ordered Hf0.5Zr0.5O2 in Pc, No. 7, La–La defect pair (LaHf–LaZr), polar orthorhombic phase, Hf and Zr in alternate (001) planes, charge -1, spin 1/2, about C1 symmetry, nucleus: La with 8 O at 2.21 to 3.02 Å, part of the defect, 4.71 Å from the atom with the most spin
functional: DD-PBE0 on HSE06 geometries
remark: this charge is never the stable one; the defect's images may have set the spin's place; the isotropic part lacks core polarization
¹³⁹La Fermi contact hyperfine coupling: 28.5 MHz
lanthanum-139 axial hyperfine parameter b (with A∥ = a + 2b): 15.5 MHz

aqueous oxidation of the Si-Sb bond of SiH2(OH)-SbH2 (a cluster model of antimony-doped silicon) by peracetic acid, 3 further explicit waters, etchant at 1 mol/L, multistep oxidation
functional: ωB97M-V/SMD//B3LYP-D4
remark: this method missed its lab check
base-10 logarithm of the per-bond Eyring rate in s⁻¹ at 25 °C and an etchant concentration of 1 mol L⁻¹: -2.3
base-10 logarithm of the second-order rate constant per bond in L/(mol·s) from the Eyring equation at 25 °C and infinite dilution: -2.3

a shorted capacitor of polar (Pca21) Hf0.5Zr0.5O2 (001) between Mo(110) electrodes, 8 cation planes thick, ordered alloy, bcc Mo strained to fit the film, abrupt single-domain model, polarization counted from cubic fluorite, with W in place of all the outermost cations and 1 O added for each outermost cation at its top interface
functional: RPBE on r2SCAN+rVV10 geometries
remark: not checked against measurements
shift in the average of the top and bottom electron barriers on switching the polarization from down to up: -0.33 eV

a-Al2O3 (7.2 F/nm²), surface Al atom (bonded to 4 O and F, and to O of the adsorbate; 1.8 Å below the adsorbate-free surface's top heavy atom) beside intact adsorbed RuO4, coverage 0.90 per nm²
functional: PBEsol ΔSCF on r2SCAN+rVV10 geometries
remark: its lab check passed, but had no case like this; one small patch, and a learned potential made the glass; the surface is metastable, as it has a lower form; its calibration, in a metal, may not carry over
EB(Al 2p3/2) (adsorbate-free surface E_vac = 0, calibrated to one experimental line): 81.52 eV

Si2H6(ads) → SiH3SiH2(ads) + H(ads) on Mo(321) at a Si precoverage of 5.4 nm⁻², 1.11 nm² cell
functional: RPBE//rev-vdW-DF2
apparent activation barrier, referenced to the gas-phase reactant: -1.64 eV

missing silicon atom with added H near the interface of amorphous SiO2 on amorphous InGaZnO4, 1.8 Å into the amorphous SiO2 from interface 1
functional: TASK
remark: one site in one model; one charge is only metastable; includes a wider rearrangement of the stack; the same calculation in HSE06 missed its lab check
+1/0 CTL referenced to the VBM of amorphous InGaZnO4: 2.59 eV

monoclinic HfO2, Sn–O defect pair (Sn_Hf–O_i), charge +1, spin 1/2, about C1 symmetry, nucleus: O with 1 Sn at 2.03 Å, 2 Hf at 2.08 to 2.13 Å and 1 O at 2.32 Å, 2.32 Å from the atom with the most spin
functional: r2SCAN on HSE06 geometries
¹⁷O quadrupolar coupling constant CQ: -3.87 MHz
integrated spin magnetization in the atom's Voronoi volume: 0.082 electrons

Si diffusion along the Σ5 (001) twist grain boundary in fcc Ir
functional: RPBE
remark: the same calculation in r2SCAN missed its lab check
Q along [310] (formation + migration): 1.96 eV
Q along [-130] (formation + migration): 1.96 eV